crystal  space group  case  method  remark  result
RuAl (ruthenium aluminide)  No. 221  palladium on a ruthenium site at an antiphase domain boundary lying on (110), shift vector 1/2[1-11], laterally offset from the ideal fault structure  PBEsol on r2SCAN geometries  not checked against measurements  segregation energy (on the site nearest the fault plane, negative if bound) 0.576 eV; segregation energy (on the lowest site near the fault, negative if bound) -0.017 eV
V_O in a-In-Ga-Zn-O (In:Ga:Zn = 4:1:1)  -  -  HSE06  a learned potential made the glass; probably too shallow; leaves out levels buried in the valence band; some of its traps are shallow in r2SCAN, and may ionise in a larger cell  standard deviation over sites of the filled Kohn-Sham defect level (charge 0) 0.36 eV
sinoite (disilicon dinitride oxide)  -  Be<sub>Si</sub>  DD-RSH-CAM  -  zero phonon line (electron capture at charge -1) 4.94 eV; relaxation energy (electron capture at charge -1) 1.25 eV; mean phonon energy (electron capture at charge -1) 102 meV; lower bound on the Huang Rhys factor (electron capture at charge -1) 12.2; classical barrier to nonradiative capture (electron capture at charge -1) 2.73 eV; emission peak if radiative (electron capture at charge -1) 3.69 eV
Al3Lu  Pm-3m  interstitial C  LAK + defect scattering theory  not checked against measurements  residual resistivity in the dilute limit 14.6 μΩ cm per at.%